Calculated properties

Within PET-OMAD-S (machine-learned potential), neutral V_Cu in ScCuB (space group Cmcm) (30-atom cell, from the pure elements) is found to have a formation energy E_f of 1.1 eV.
Within MVS, neutral V_Cd in KCdCO3F (space group P-6c2) (42-atom cell) (remark: doubtful) is found to have a total magnetization of the cell of 2.008 Bohr magnetons.
As_S in CuHfNS (space group R-3m) (1 in 8) was studied in DFT-HSE06, where its theoretical largest gap near EF equals 1.019 eV and its theoretical E_gap (HOMO-LUMO) equals 0.000 eV.
A neutral V interstitial in VRuCoSi3 (space group R3m) (24-atom cell) was studied in r²SCAN+SOC, where its electronic density of states near the Fermi level (within about 0.4 eV) equals 0.451 states/eV per atom.
Within optB88-vdW, neutral V_Br (site 1 of 3) in K2CuBr3 (space group Pnma) (48-atom cell) is found to have a total magnetization of the cell of 1 Bohr magnetons and a maximum local spin moment of 0.514 Bohr magnetons.
Within DFT-HSE06, ordered Ge0.1875Si0.8125 (space group P1) is found to have a theoretical largest gap near EF of 0.998 eV and a theoretical E_gap (HOMO-LUMO) of 0.998 eV.
Within MS-B86bl, a 2D sheet of SnTaVS6 (space group Cm) (2 layers) is found to have a spin polarization near the Fermi level of 84.48 % and a maximum local spin moment of 1.653 Bohr magnetons.
Na2TeF6 (space group P312) was studied in DFT-PBEsol, where its stiffness matrix element C33 equals 27.86 GPa, its stiffness matrix element C44 equals 13.64 GPa, its highest Γ-point phonon frequency of the simulation cell equals 501.4 cm⁻¹, its polycrystalline Poisson's ratio ν (Hill average) equals 0.292, its isotropic aggregate VP equals 3.552 km/s and its isotropic aggregate VS equals 1.924 km/s.
Co_Ge in stannite copper zinc germanium selenide (space group I-42m) (1 in 4) was studied in DFT-r2SCAN, where its cell parameter a equals 5.558 Å, its cell parameter along the c axis equals 11.18 Å, its mean distance between the dopant and its 4 nearest neighbours equals 2.355 Å and its volumetric strain based on volume per atom equals -0.879 %.
CoPt2Ni3(010) (space group Cm) (6.6 Å film) was studied in r²SCAN+rVV10, where its vacuum work function equals 4.7 eV.
ordered In0.6Al0.4P0.8As0.2(010) (space group Imm2) (8.1 Å film) was studied in DFT-HSE06, where its theoretical band gap equals 1.7 eV.
Ir_Zn in wurtzite zinc sulfide (1 in 18) was studied in DFT-HSE06, where its theoretical largest gap near EF equals 1.941 eV, its theoretical E_gap (HOMO-LUMO) equals 1.941 eV, its total magnetization of the cell equals 3 Bohr magnetons and its maximum local spin moment equals 1.664 Bohr magnetons. Experiment gives undoped ZnS (2H, P63mc) a band gap of 3.91 eV (2 K, gap at Gamma).